HISS gives a nanosheet of InAlS3 a valence band maximum below the vacuum level of 8.0 eV.
r²SCAN predicts that the (11-20) facet of Ra2AsI [#166] (4.9 Å thick film) has a valence band maximum below the vacuum level of 3.0 eV.
r²SCAN gives the (100) facet of Ba2HfSe4 [#139] (5.1 Å thick film) a valence band maximum below the vacuum level of 4.9 eV.
r²SCAN gives the (010) surface of Pb5SnS6 [C2/m] (12.5 Å film) a valence band maximum below the vacuum level of 4.3 eV.
TASK predicts that a nanosheet of InSb3S6 [#36] (2L) has a valence band maximum below the vacuum level of 6.1 eV.
r²SCAN gives the (100) surface of In3Al2N2P3 [Imm2] (7.5 Å film) a valence band maximum below the vacuum level of 5.2 eV.
HSE06 predicts that the (010) facet of Cd2HgTe3 [#36] (11.9 Å thick film) has a valence band maximum below the vacuum level of 5.6 eV.
r²SCAN predicts that Br_{Cl} in a sheet of lithium hexachlorohafnate (substituted fraction x = 1/24) has a valence band maximum below the vacuum level of 8.2 eV.
PBEsol gives a thin film exposing the (010) face of BeZnTe2 (thickness ≈ 8 Å, indexed as {11-20} in the underlying hexagonal cell, S substituted for the outermost Te) a valence band maximum below the vacuum level of 5.6 eV.
HSE06 gives a (100) film of Ca4GeS5 (about 9 Å thick (on the ordered crystal's own axes), with Pb for the outermost Ca) a valence band maximum below the vacuum level of 4.7 eV.
mBEEF gives the (100) facet of YCuOSe [#129] (3.8 Å thick film) a valence band maximum below the vacuum level of 4.4 eV.
HISS predicts that the (100) facet of YAgS2 [#10] (13.0 Å thick film) has a valence band maximum below the vacuum level of 5.8 eV.
r2SCAN+D3(BJ) predicts that the (010) facet of CdZn3Se2Te2 [#8] (4.2 Å thick film) has a valence band maximum below the vacuum level of 6.0 eV.
rMS-RPBEl gives a nanosheet of Bi2S2Se a valence band maximum below the vacuum level of 6.3 eV.
HSE06@PBE gives a nanosheet of Bi2Sb2TeSe5 a valence band maximum below the vacuum level of 5.9 eV.
LDA predicts that the (100) facet of ordered InP0.5As0.5 [#31] (8.5 Å thick film) has a valence band maximum below the vacuum level of 5.2 eV.